the aqueous oxidation of the Si-Si bond of SiH3-SiH3 (a cluster model of silicon) by H2O2 with F⁻ (3 further explicit waters, etchant at 1 mol/L, its parts already together, an alternative to the lowest path found, multistep oxidation) was studied in r2SCAN-D4/SMD//B3LYP-D4 (remark: this method missed its lab check), where its Gibbs energy barrier at 25 °C (largest rise from the reactants or any minimum reached first) equals 62.5 kJ/mol.
the breaking of the Si–C bond in Si(CH$_2$SiH$_3$)$_2$(OH)-CH$_2$SiH$_3$ (model cluster for SiC or SiCO) by aqueous HF (extra explicit waters: 3, etchant: 1 M, mechanism: associative, path: alternative to the lowest found) was studied in ωB97M-V/SMD//B3LYP-D4 (remark: this method missed its lab check), where its Gibbs energy barrier at 25 °C (largest rise from the reactants or any minimum reached first) equals 163.1 kJ/mol.
the aqueous oxidation of the Si-Si bond of Si(SiH3)2(OH)-SiH3 (a cluster model of silicon) by H2O2 (no further explicit waters, etchant at 1 mol/L, one-step oxidation) was studied in ωB97M-V/SMD//B3LYP-D4 (remark: this method missed its lab check; a closed shell was kept, though an open one is lower; probably too high, as this functional overestimates saddles with a long O-O bond), where its Gibbs energy barrier at 25 °C (largest rise from the reactants or any minimum reached first) equals 150.8 kJ/mol, its log10 of the Eyring rate per bond in s⁻¹ (25 °C, 1 mol/L of etchant) equals -13.6 and its log10 of the second-order Eyring rate constant per bond in L mol⁻¹ s⁻¹ (25 °C, dilute limit) equals -13.6.
the aqueous cleavage of the Si-H bond of SiH(SiH3)2-H (a cluster model of silicon) by water (2 further explicit waters, in pure water, direct path with no adduct) was studied in PBE0-D3(BJ)/SMD//B3LYP-D4 (remark: this method missed its lab check), where its Gibbs energy barrier at 25 °C (largest rise from the reactants or any minimum reached first) equals 130.4 kJ/mol and its log10 of the Eyring rate per bond in s⁻¹ (25 °C, in pure water) equals -10.1.
Within PBE0-D3(BJ)/SMD//B3LYP-D4, neutral Ga–As bond hydrolysis in Ga(OH)$_2$(H$_2$O)–AsH$_2$ (GaAs cluster model) in water (microsolvated by 2 additional waters, hydrolysis in pure water) (remark: this method missed its lab check; the metal has fewer neighbors than in many solids, so may react far more easily than its film; the metal may hold too few waters; ωB97M-V's barriers on metals are below measured ones) is found to have a Gibbs energy barrier at 25 °C (largest rise from the reactants or any minimum reached first) of 69.3 kJ/mol and a log10 of the Eyring rate per bond in s⁻¹ (25 °C, in pure water) of 0.6.
the aqueous cleavage of the Si-O bond of Si(OH)2(O⁻)-OSiH3 (a cluster model of SiO2 in an alkali) by H3PO4 (with 3 extra explicit water molecules and 1 M etchant, via an associative route) was studied in PBE0-D3(BJ)/SMD//B3LYP-D4 (remark: this method missed its lab check), where its Gibbs energy barrier at 25 °C (largest rise from the reactants or any minimum reached first) equals 68.4 kJ/mol and its log10 of the Eyring rate per bond in s⁻¹ (25 °C, 1 mol/L of etchant) equals 0.8.
Within ωB97M-V/SMD//B3LYP-D4, the aqueous cleavage of the Si-Cl bond of SiH2(SiH3)-Cl (a cluster model of silicon after a halogen's etch) by water (helped by HF) (3 further explicit waters, etchant at 1 mol/L, an alternative to the lowest path found, direct path with no adduct) (remark: this method missed its lab check) is found to have a Gibbs energy barrier at 25 °C (largest rise from the reactants or any minimum reached first) of 47.4 kJ/mol.
hydrolytic Si–N scission by the acid H$_3$O⁺(aq) in a Si(NH$_2$)(OH)$_2$-NHSiH$_3$ cluster representing silicon nitride (with 3 extra explicit water molecules and 1 M etchant, via an associative route) was studied in r2SCAN-D4/SMD//B3LYP-D4 (remark: this method missed its lab check; ωB97M-V's Si-N barriers are far below those from measured etch rates), where its Gibbs energy barrier at 25 °C (largest rise from the reactants or any minimum reached first) equals 20.6 kJ/mol and its log10 of the Eyring rate per bond in s⁻¹ (25 °C, 1 mol/L of etchant) equals 9.2.